Calculated properties

formula & system & theory & remark & result \\
\hline
the hcp Ru(10-10) / 6.9 N atoms per nm² / hcp Ru(10-10) junction & listed from the bottom up, close-packed rows parallel & PBEsol + Landauer transport & the same calculation in r2SCAN missed its lab check on sharp joins of pure metals; an idealized interface & area-normalized resistance 0.731 fΩ m²; mean electron reflection probability 50.7 %; ballistic Landauer conductance per unit area 0.6941 ×10¹⁵ S/m² \\
asymmetric 61.9° grain boundary (1 -5 5)/(-7 -1 1) (Σ17) in bcc Nb & - & r²SCAN & not checked against measurements; may depend on the cell's size & grain boundary energy 1.05 J m-2 \\